Q: What does DFT-PBEsol give for Cd6MgS7 (R3m)?
A: The elastic stiffness constant C13 is 43.14 GPa, the elastic stiffness constant C33 is 95.42 GPa, the elastic stiffness constant C44 is 15.30 GPa, the VRH Poisson's ratio is 0.367, the longitudinal wave velocity of the polycrystalline aggregate is 4.333 km/s and the aggregate shear-wave velocity V_S is 1.983 km/s.

Q: What does DFT-PBEsol give for LaZnAuAg (R3m)?
A: The elastic stiffness constant C13 is 62.43 GPa, the elastic stiffness constant C33 is 78.74 GPa, the elastic stiffness constant C44 is 26.30 GPa, the direction-averaged Drude plasma frequency is 4.885 eV, the unscreened plasma energy in the basal plane is 5.574 eV and the bare c-axis plasma frequency ω_p,c is 3.077 eV.

Q: What does DFT-PBEsol give for ZnSiN2 (R3m)?
A: The elastic stiffness constant C13 is 95.78 GPa, the elastic stiffness constant C33 is 368.9 GPa, the elastic stiffness constant C44 is 77.09 GPa, the VRH Poisson's ratio is 0.285, the longitudinal wave velocity of the polycrystalline aggregate is 8.001 km/s and the aggregate shear-wave velocity V_S is 4.388 km/s.

Q: What does DFT-PBEsol give for MgZnGeS4 (I-4)?
A: The elastic stiffness constant C13 is 30.79 GPa, the elastic stiffness constant C33 is 54.72 GPa, the elastic stiffness constant C44 is 32.50 GPa, the VRH Poisson's ratio is 0.261, the longitudinal wave velocity of the polycrystalline aggregate is 4.669 km/s and the aggregate shear-wave velocity V_S is 2.656 km/s.

Q: What does DFT-PBEsol give for MgZn2S2Te (P3m1)?
A: The elastic stiffness constant C13 is 37.16 GPa, the elastic stiffness constant C33 is 103.2 GPa, the elastic stiffness constant C44 is 20.29 GPa, the VRH Poisson's ratio is 0.323, the longitudinal wave velocity of the polycrystalline aggregate is 4.702 km/s and the aggregate shear-wave velocity V_S is 2.406 km/s.

Task: estimate the DFT-PBEsol result for Sr3Sc2Li2O5Se2 (I4/mmm).
Answer: elastic stiffness constant C13 42.58 GPa, elastic stiffness constant C33 92.62 GPa, elastic stiffness constant C44 47.75 GPa, VRH Poisson's ratio 0.243, longitudinal wave velocity of the polycrystalline aggregate 5.655 km/s and aggregate shear-wave velocity V_S 3.295 km/s

Q: What does WC give for CsTl2I3 (P-3m1)?
A: The elastic stiffness constant C13 is 13.65 GPa, the elastic stiffness constant C33 is 18.99 GPa, the elastic stiffness constant C44 is 12.51 GPa, the VRH Poisson's ratio is 0.323, the longitudinal wave velocity of the polycrystalline aggregate is 2.025 km/s and the aggregate shear-wave velocity V_S is 1.036 km/s.

Task: estimate the DFT-PBEsol result for InSi2 (R-3m).
Answer: elastic stiffness constant C13 21.74 GPa, elastic stiffness constant C33 112.6 GPa, elastic stiffness constant C44 13.58 GPa, direction-averaged Drude plasma frequency 7.206 eV, unscreened plasma energy in the basal plane 5.911 eV and bare c-axis plasma frequency ω_p,c 9.267 eV

Q: What does DFT (r2SCAN) give for RbAgH3 (I4/mmm)?
A: The elastic stiffness constant C13 is 12.19 GPa, the elastic stiffness constant C33 is 30.77 GPa, the elastic stiffness constant C44 is 15.61 GPa, the VRH Poisson's ratio is 0.224, the longitudinal wave velocity of the polycrystalline aggregate is 2.679 km/s and the aggregate shear-wave velocity V_S is 1.598 km/s.

Task: estimate the DFT-PBEsol result for LiThNS (R-3m).
Answer: elastic stiffness constant C13 51.35 GPa, elastic stiffness constant C33 131.2 GPa, elastic stiffness constant C44 53.32 GPa, VRH Poisson's ratio 0.269, longitudinal wave velocity of the polycrystalline aggregate 4.843 km/s and aggregate shear-wave velocity V_S 2.722 km/s

Task: estimate the DFT-PBEsol result for BeAg2SnS4 (I-4).
Answer: elastic stiffness constant C13 60.61 GPa, elastic stiffness constant C33 83.85 GPa, elastic stiffness constant C44 25.85 GPa, VRH Poisson's ratio 0.362, longitudinal wave velocity of the polycrystalline aggregate 4.570 km/s and aggregate shear-wave velocity V_S 2.126 km/s

Task: estimate the DFT-PBEsol result for LaTeF (P4/nmm).
Answer: elastic stiffness constant C13 58.92 GPa, elastic stiffness constant C33 98.52 GPa, elastic stiffness constant C44 45.61 GPa, VRH Poisson's ratio 0.284, longitudinal wave velocity of the polycrystalline aggregate 4.264 km/s and aggregate shear-wave velocity V_S 2.341 km/s

Task: estimate the DFT-PBEsol result for Cs2AuBr (P4/mmm).
Answer: elastic stiffness constant C13 9.17 GPa, elastic stiffness constant C33 27.85 GPa, elastic stiffness constant C44 9.47 GPa, VRH Poisson's ratio 0.247, longitudinal wave velocity of the polycrystalline aggregate 2.140 km/s and aggregate shear-wave velocity V_S 1.240 km/s

Task: estimate the DFT-PBEsol result for Ir3Zn (P4/mmm).
Answer: elastic stiffness constant C13 209.7 GPa, elastic stiffness constant C33 353.3 GPa, elastic stiffness constant C44 136.2 GPa, VRH Poisson's ratio 0.288, longitudinal wave velocity of the polycrystalline aggregate 4.950 km/s and aggregate shear-wave velocity V_S 2.703 km/s

Task: estimate the DFT-PBEsol result for Al5P3As2 (I-4m2).
Answer: elastic stiffness constant C13 61.36 GPa, elastic stiffness constant C33 119.1 GPa, elastic stiffness constant C44 56.06 GPa, VRH Poisson's ratio 0.273, Vickers hardness predicted by an empirical model 6.520 GPa and longitudinal wave velocity of the polycrystalline aggregate 6.875 km/s

Task: estimate the rVV10 result for Hf2PtS6 (P-3m1).
Answer: elastic stiffness constant C13 15.21 GPa, elastic stiffness constant C33 41.14 GPa, elastic stiffness constant C44 12.74 GPa and VRH Poisson's ratio 0.235

Q: What does DFT-PBEsol give for Ti2MoCu (P4/mmm)?
A: The elastic stiffness constant C13 is 105.1 GPa, the elastic stiffness constant C33 is 231.0 GPa, the elastic stiffness constant C44 is 38.94 GPa, the VRH Poisson's ratio is 0.360, the longitudinal wave velocity of the polycrystalline aggregate is 5.547 km/s and the aggregate shear-wave velocity V_S is 2.596 km/s.

Task: estimate the DFT (r2SCAN) result for Ba4Mn4Sn3Ge (I4mm) (remark: not the ground state).
Answer: elastic stiffness constant C13 22.10 GPa, elastic stiffness constant C33 45.04 GPa, elastic stiffness constant C44 18.69 GPa, maximum local spin moment 4.449 μ_B, VRH Poisson's ratio 0.230 and longitudinal wave velocity of the polycrystalline aggregate 3.411 km/s

Q: What does BEEF-vdW give for NaAlSe2 (P-3m1)?
A: The elastic stiffness constant C13 is 18.92 GPa, the elastic stiffness constant C33 is 93.69 GPa, the elastic stiffness constant C44 is 23.65 GPa, the VRH Poisson's ratio is 0.249, the longitudinal wave velocity of the polycrystalline aggregate is 4.724 km/s and the aggregate shear-wave velocity V_S is 2.733 km/s.

Task: estimate the DFT-PBEsol result for Y2ZnGeN4 (I-4).
Answer: elastic stiffness constant C13 125.9 GPa, elastic stiffness constant C33 136.0 GPa, elastic stiffness constant C44 66.60 GPa, VRH Poisson's ratio 0.385, longitudinal wave velocity of the polycrystalline aggregate 5.780 km/s and aggregate shear-wave velocity V_S 2.499 km/s

Q: What does DFT-PBEsol give for LiScSTe (P3m1)?
A: The elastic stiffness constant C13 is 27.83 GPa, the elastic stiffness constant C33 is 70.27 GPa, the elastic stiffness constant C44 is 3.71 GPa and the VRH Poisson's ratio is 0.374.

Q: What does DFT-PBEsol give for Ru3Zn (I4/mmm)?
A: The elastic stiffness constant C13 is 206.7 GPa, the elastic stiffness constant C33 is 394.1 GPa, the elastic stiffness constant C44 is 135.0 GPa, the direction-averaged Drude plasma frequency is 6.004 eV, the unscreened plasma energy in the basal plane is 6.858 eV and the bulk resistivity × MFP, directional mean is 6.430 10⁻¹⁶ Ω m².

Task: estimate the hybrid DFT (HSE06) result for SrPdZn (P-6m2).
Answer: elastic stiffness constant C13 31.76 GPa, elastic stiffness constant C33 51.27 GPa, elastic stiffness constant C44 22.39 GPa, VRH Poisson's ratio 0.328, longitudinal wave velocity of the polycrystalline aggregate 3.536 km/s and aggregate shear-wave velocity V_S 1.790 km/s

Q: What does DFT (LDA) give for Cs2K2Mg4SbP3 (I4mm)?
A: The elastic stiffness constant C13 is 16.98 GPa, the elastic stiffness constant C33 is 32.74 GPa, the elastic stiffness constant C44 is 8.76 GPa, the VRH Poisson's ratio is 0.261, the longitudinal wave velocity of the polycrystalline aggregate is 3.784 km/s and the aggregate shear-wave velocity V_S is 2.151 km/s.